DFT results

a (001) superlattice of perovskite SrTiO3 and SrZrO3, 2 and 2 cation planes in turn, stress-free, space group Pmc21, pseudocubic axes a ≤ b | DFT-LDA (remark: the same calculation in r2SCAN+rVV10 missed its lab check; the cell is polar, so this may be a frozen ferroelectric's response; omits the quantum motion that keeps real SrTiO3 non-polar) | polar soft-mode frequency ωSM along a 154 cm-1 | polar soft-mode frequency ωSM along b 154 cm-1 | soft-mode frequency along the c axis 100 cm-1 | soft-mode fraction of the ionic dielectric constant along a 0.12 | soft-mode fraction of the ionic dielectric constant along b 0.12 | fractional soft-mode contribution to ε_ion along c 0.13
amorphous InGaO_x (In/Ga = 1/2), H atom (neighbours Ga at 1.54 Å (which has 3 O), Ga at 1.94 Å (5 O); nearest O at 2.34 and 2.57 Å) at an O vacancy holding one H (charge 0; as H on metal; the missing O was bonded to 1 In and 2 Ga; nearest metals Ga at 1.7 Å, Ga at 1.9 Å, Ga at 3.0 Å, Ga at 3.2 Å and In at 3.3 Å) | r2SCAN meta-GGA (remark: not checked against measurements; a learned potential made the glass; it may ionize in a larger cell; this form is never the stable one in HSE06) | Fermi contact term of the ¹H hyperfine interaction 3.8 MHz | principal value of A(¹H) with the smallest magnitude 2.6 MHz | ¹H HFCC (intermediate-magnitude principal component) 3.2 MHz | largest-magnitude principal value of the ¹H hyperfine tensor 5.5 MHz
rutile germanium(IV) oxide, Al-As pair (Al_Ge–As_Ge), energetically preferred configuration in each charge state | HSE06 hybrid DFT (remark: not checked against measurements) | defect relaxation volume for q = 0 -1.7 Å^3 | strain derivative of the formation energy in charge state 0 under tensile biaxial strain in the (001) plane 19 meV/% | strain derivative of the defect formation energy under uniaxial tension along [100], charge state 0 5 meV/%
Si at the [001] Σ13 (510) symmetric tilt grain boundary in fcc Al, 1.22 nm² per solute atom | r2SCAN meta-GGA (remark: not checked against measurements) | segregation energy to the free surface, referenced to a substitutional solute in bulk Al, most favourable site on either fracture surface (negative favours segregation) -0.54 eV
amorphous Ga2O3 (a-Ga2O3), Ga atom (bonded to 4 O at 1.84 to 1.86 Å) (the higher in coupling of 2 such), defect-free, melt-quenched sample 8 | LAK on r2SCAN geometries (remark: such values missed their lab check; a learned potential made the glass) | ⁷¹Ga QCC (C_Q) 6.5 MHz
non-crystalline In–Ga–Zn oxide with [In]:[Ga]:[Zn] = 3:1:2, Ga atom (bonded to 4 O; 3.03 Å from the defect) at an O vacancy holding two H (charge 0; as two H on metals; the missing O was bonded to 4 In; nearest metals In at 2.1 Å, In at 2.2 Å, In at 2.5 Å, In at 2.5 Å and Ga at 3.6 Å) | r2SCAN meta-GGA (remark: such values missed their lab check; a learned potential made the glass) | ⁷¹Ga QCC (C_Q) 10.1 MHz | EFG tensor asymmetry 0.79
perovskite cell of 8 CaTiO3 units with co-substitution of 2 Ca by Bi and 2 Ti by Sc, one special quasirandom structure, stress-free geometry, space group P1, pseudocubic a ≤ b ≤ c, mechanically clamped single domain at 0 K | r2SCAN+rVV10 with PBEsol's Born charges and ε∞ (remark: this method missed its lab check; the perovskite cell's tilts and polarity may come from its cation order; the field probably drives it into or near another form; the cell is polar, so this may be a frozen ferroelectric's response; r2SCAN+rVV10 overestimates undoped CaTiO3's permittivity) | a-axis relative permittivity between −1 and +1 MV/cm 145 | induced dipole moment per unit volume along a at 1 MV/cm (stiffer bias polarity) 7.54 μC cm⁻² | energy stored per unit volume at 1 MV/cm along a, in the less easily polarised sense 3.70 J/cm³ | induced polarization along the a axis at 1 MV/cm for the softer field polarity 17.88 μC cm⁻² | stored energy density at 1 MV/cm along a (softer field polarity) 8.66 J/cm³
hydroxyl-terminated α-Al2O3(0001) (15.3 μ-OH/nm²), band of the bend of OH bonded to two Al and Hf (mixed with the bend of OH bonded to two Al; the lower in wavenumber of 2 such; 2 modes per cell) at the reacting site before the step O-H* + (O)2HfCl2* → (O)3HfCl* + HCl (earlier: HfCl4 binds at O-H and loses Cl as HCl, then the grafted group loses Cl as HCl to another O-H), cell covering 1.4 square nanometres | DFT (PBEsol) (remark: not checked against measurements) | IR intensity per cell with the field normal to the surface 40 km/mol
non-crystalline In–Ga–Zn oxide with [In]:[Ga]:[Zn] = 1:2:1, O atom (bonded to 2 Ga and 1 Zn; 2.45 Å from the defect) at an O vacancy holding two H (charge 0; as two H on metals; the missing O was bonded to 2 Ga and 1 Zn; nearest metals Zn at 1.7 Å, Ga at 1.9 Å, Ga at 2.1 Å, Ga at 3.1 Å and Zn at 3.3 Å) | r2SCAN meta-GGA (remark: not checked against measurements; a learned potential made the glass; with the core hole its sign may differ) | O 1s BE shift (initial state only) vs. mean O BE of the defect-free film -0.69 eV | initial-state O 1s core-level binding energy shift relative to the same atom in the defect-free structure 0.04 eV
a shorted capacitor of polar (Pca21) Hf0.5Zr0.5O2 (001) between Mo(110) electrodes, 8 cation planes thick, ordered alloy, bcc Mo strained to fit the film, single domain, polarization counted from cubic fluorite, with Sn in place of all the outermost cations at its top interface, polarized toward the top interface, planes counted from the interface that the polarization points away from | r2SCAN+rVV10 (remark: not checked against measurements; an interface reacted) | PDOS of cation plane 7 at the Fermi level 0.015 per eV per cation | PDOS of cation plane 8 at the Fermi level 0.13 per eV per cation
titanium(IV) carbide (TiC) [Fm-3m], substitutional In impurity at the C site | r2SCAN meta-GGA | QTAIM atomic charge q(In) -0.02 e | local magnetic moment on In 0 μ_B | defect relaxation volume 17.6 Å^3 | shortest indium-titanium distance 2.46 Å | shortest indium-carbon distance 3.06 Å
the reaction SiH3Cl* → SiH3* + Cl* on Si-terminated IrSi(011) (axes b < a < c) precovered with 8.9 Cl per nm², 1.57 nm² cell | RPBE//rev-vdW-DF2 (remark: the layer rearranges into a higher form than its reference, and a lower one may exist; the reactant is unbound in this method, so this means little) | Ea from the adsorbed reactant 2.74 eV
reaction IrCp(CO)2* → Ir(CO)2* + (Cp)* on Ir(111) precovered with 7.4 O per nm², 1.61 nm² of surface per periodic cell | rev-vdW-DF2 (remark: the barrier may be far too high, as the path may not begin at the reactant's lowest pose; DFT didn't follow the whole path) | TS Ir···C distance (bond cleavage) 2.88 Å | rigid-slab imaginary frequency at the first-order saddle point, given as a positive number 102 cm-1 | Bader charge on the adsorbate in the transition state (net) 0.27 e | ZPE difference between transition state and initial state -0.03 eV
rutile TiO2 [P42/mnm], Mo on Ti's site, net spin 2 μB at charge 0 and 3 μB at charge -1, in a metastable form at charge 0 | DD-r2SCAN (remark: depends on the cell's size; such values missed their lab check) | reorganization energy in charge state 0, from the optimized geometry of charge state -1 0.73 eV | SHR in charge state 0, from the geometry of charge state -1 16 | effective harmonic phonon energy of the q = 0 potential energy curve in the 0/-1 configuration coordinate diagram 35 meV | reorganization energy in charge state -1, from the optimized geometry of charge state 0 0.64 eV | SHR in charge state -1, from the geometry of charge state 0 15 | effective harmonic phonon energy of the q = -1 potential energy curve in the 0/-1 configuration coordinate diagram 32 meV
elementary step HCOOH* → COOH* + H* on CH2CHCH2-covered Mo(321) with 2.7 preadsorbed CH2CHCH2 per nm², 1.11 nm² of surface per periodic cell | RPBE//rev-vdW-DF2 (remark: not checked against measurements) | surface reaction energy ΔE, each adsorbate in its own cell -0.66 eV
HCl-mediated Ge–O bond cleavage in Ge(GeH3)2(OH)–OGeH3 in water, a cluster model of germanium's native oxide, 3 additional explicit water molecules, 1 M preassociated etchant, associative pathway | r2SCAN-D4/SMD//B3LYP-D4 (remark: this method missed its lab check; in ωB97M-V/SMD it lies below a neighboring minimum, so is no barrier from that side) | Gibbs free energy of TS2 (Ge–O bond cleavage) relative to the separated reactants at 25 °C 12.8 kJ/mol
non-crystalline Al2SiO5, reaction Al-O + H2 → Al-H + H-O of one molecule with one Al-O bond, mean from a sample of 3 typical bonds | PBE0-D3(BJ) on r2SCAN+rVV10 geometries (remark: barely checked against measurements; a learned potential made the glass; probably about 0.2 eV too low, to judge by coupled cluster on molecules; the search is unsure in glasses with a metal; many such bonds gave no path; at some sites the attacked bond doesn't fully break; at some sites a higher saddle may lie on the way) | ETS (vs. free gas + empty glass) 2.51 eV
formation of SiH3(NH2) and Si(OH)(SiH3)3 from H2O and Si(SiH3)3(NHSiH3) in aqueous solution, non-ionized species at 1 mol·L⁻¹ in pure water, solvent not modeled explicitly | ωB97M-V/C-PCM//B3LYP-D4 (remark: checked against only a few measurements) | ΔG_rxn at 25 °C -31.4 kJ/mol
non-crystalline In–Ga–Zn oxide with [In]:[Ga]:[Zn] = 3:2:1, In atom (neighbours O at 2.11, 2.14, 2.18, 2.20, 2.29 and 2.36 Å; nearest metal Ga at 2.96 Å), defect-free, melt-quenched sample 5 | HSE06 ΔSCF on r2SCAN geometries (remark: not checked against measurements; a learned potential made the glass) | core-electron binding energy shift ΔCEBE of In 3d from the In mean in the defect-free film 0.07 eV
tetragonal perovskite lead(II) titanate, substitutional Sc impurity at the Pb site | DD-RSH-CAM (remark: a further charge may be stable; this method missed its lab check) | most positive thermodynamically stable charge state 1 e | minimum stable charge state 0.00 e
atomic Si adsorbed on Si-terminated Mo3Si(110) precovered with 11.8 O per nm², 1.35 nm² of surface per periodic cell | rev-vdW-DF2 (remark: this method missed its lab check on clean surfaces; the surface itself rearranges; the layer rearranges into a higher form than its reference, and a lower one may exist; the layer has a lower arrangement that the search missed) | ΔEf [SiH4(g)/H2(g) reference] 0.05 eV | ΔΔE_ads vs. clean surface (positive = weaker binding) 0.63 eV
rhenium (Re) [P63/mmc], tensile loading in the [10-10] direction, uniaxial stress state | r2SCAN meta-GGA (remark: in r2SCAN the structure is unstable, or nearly so, even before it's strained) | spacing of the Re-Re neighbours stretched most by the load at 27.5% strain in tension 3.324 Å
the reaction HCHO* → HCO* + H* on Rh(111) precovered with 1.9 (Cp) per nm², 1.57 nm² cell | harmonic transition-state theory on r2SCAN+rVV10//rev-vdW-DF2 (remark: the same calculation in rev-vdW-DF2 missed its lab check on clean surfaces' barriers; the slab's lower magnetic state isn't used) | decadic logarithm of the forward rate coefficient in s⁻¹ at 200 °C 13.0 | decadic logarithm of the forward rate coefficient in s⁻¹ at 300 °C 13.1 | decadic logarithm of the forward rate coefficient in s⁻¹ at 400 °C 13.1 | lg(k_rev/s⁻¹) at 300 °C, site-normalised, unit coverages 6.6
zinc-blende ZnS(110) at one H2S per top Zn, of which 1/3 have split into SH and H, surface S atom (bonded to 2 H, and to Hf of the adsorbate; donating an H bond to S; 1.6 Å above the adsorbate-free surface's top heavy atom) beside reacted HfCl4 (turned into Cl4H2HfS (with H2S from the slab, on S and Zn)), adsorbed at an areal density of 0.82/nm² | HSE06 ΔSCF on r2SCAN+rVV10 geometries (remark: its lab check passed, but had no case like this; the surface is metastable, as it has a lower form; other products may be lower) | S 2p3/2 core ionization energy (relative to the vacuum level of the surface with no adsorbate, calibrated using one experimental peak) 168.74 eV | EB(S 2p3/2) − EB(substrate S 2p3/2) 2.38 eV